Compound; Space group; expt.; Theory; Result
O7V2Zn2; P-1, triclinic; -; r2SCAN; computed band gap 2.7 eV
W2NiC2; Fmm2; -; r2SCAN; cell volume per atom 10 Å³ per atom
Co14Ni; P4_2/mnm, tetragonal; -; r2SCAN; "ρ 9.00 g/cm3; energy relative to the most stable decomposition products 61 meV per atom; energy of cohesion 4.67 eV atom⁻¹; Fermi-level density of states 1.05 per eV per atom"
Br2Sr; P4/n, tetragonal; density 4216 kg/m³ (297 K), cohesive energy 263.6 kcal/mol; r2SCAN; "ρ 4.20 g/cm3; energy relative to the most stable decomposition products -829 meV per atom; energy of cohesion 3.91 eV atom⁻¹"
BeLu2O4; I4/mmm, tetragonal; -; r2SCAN; magnetic moment per atom 0.0 μ_B/atom
Mg2PdO4; Imma; -; HSE06, with r²SCAN's spin-orbit correction; computed band-gap energy (Eg) in the PV cell 2.47 eV
L12 PbPd3; -; density 13.32 g/cm³ (zvyagintsevite); r2SCAN; "ρ 12.96 g/cm3; energy relative to the most stable decomposition products -64 meV per atom; energy of cohesion 4.10 eV atom⁻¹; Fermi-level density of states 0.17 per eV per atom"
MoO5Sb; Cc, monoclinic; -; r²SCAN+rVV10; computed band gap 0.1 eV